SevenNet-0 (machine-learned potential) gives TaNbMoP₃ (R3) a softest optical mode frequency at q = 0 (negative if unstable) of 87.06 1/cm. GFN1-xTB (tight binding) predicts that CdZnGa4O8 (F-43m) (+3% uniaxial strain along [001]) has an atomic volume of 12.0 Å³ per atom. GGA-PBEsol predicts that BaSrTa₂O₆ (P4/mmm) (under uniaxial strain of +0.8% in the [100] direction) has a calculated E_gap of 0.00 eV. r²SCAN gives CaI2 (Pnnm) (+1.6% uniaxial strain along [010], other dimensions held) a softest optical mode frequency at q = 0 (negative if unstable) of 29.26 1/cm, an average high-frequency dielectric constant of 3.516 and a long-wavelength index of refraction (isotropic average) of 1.875. Measurements on unstrained CaI2 (P-3m1) find a refractive index of 1.8 (at 410 nm). r²SCAN predicts that SnSiO₄ (I-4m2) has a hole effective mass (harmonic mean over directions) of 2.748 m_0. GGA-PBEsol predicts that InCu₇O₄ (C2/m) (+1.5% (001) biaxial strain) (remark: without LO-TO splitting) has a maximum zone-center phonon frequency (no LO-TO splitting) of 649 1/cm. GGA-PBEsol predicts that SnSi6Ge7 (R3) (+1.6% biaxial strain in the (0001) plane) has an atomic volume of 22.8 Å³ per atom. SevenNet-0 (machine-learned potential) gives BaZr₃O₆ (P4/mmm) a formation energy from the elements of -2.76 eV/atom. HSE gives BiFeO3 (Pm-3m) a net magnetic moment μ of 1.00 μB per atom. Measurements on BiFeO3 (perovskite) find a saturation moment per atom of 0.01 μB (in a saturating field, 5 K, weak ferromagnetism of canted antiferromagnet, epitaxial film, SQUID magnetometry). GGA-PBE predicts that TiGeSi (Fdd2) (under 1.5 GPa pressure) has an atomic volume of 15.0 Å³ per atom. SevenNet-l3i5 (machine-learned potential) gives Ba₂SnTiO₆ (P4/mmm) a formation energy from the elements of -2.63 eV/atom. optB88-vdW predicts that HfMo4CN4 (Imm2) (remark: doubtful: it includes the strain energy of another functional's geometry) has a formation energy from the elements of -0.61 eV/atom. GGA-PBEsol predicts that Zn₂HfSnO₆ (R3) (remark: doubtful) has a hole effective mass (harmonic mean over directions) of 3.917 m_0. GGA-PBEsol predicts that an atomically thin sheet of MoReSe₄ (biaxial strain ε_∥ = -0.75%) has a near-Fermi-level density of states (DOS, window half-width ≈ 0.2 eV) of 0.405 states/eV per atom, a strain energy per atom of 1.253 meV/atom and a mean normal membrane stress (tension positive) of -0.913 N/m. r²SCAN gives SrNb2C2 (P2/m) (-2% biaxial strain in the (010) plane) a first-shell C bond distance (max.) of 2.168 angstrom and a strain perpendicular to the (010) plane of 1.200 %. GGA-PBE gives Ag₂Hg (P6/mmm) a crystallographic density D_x of 11.74 g/cm³, an average nearest-neighbor distance of 2.830 angstrom, a unit-cell parameter a of 4.837 angstrom, a c of 2.906 angstrom and a ⟨d⟩ from the Hg site to its 14 NNs of 3.113 angstrom.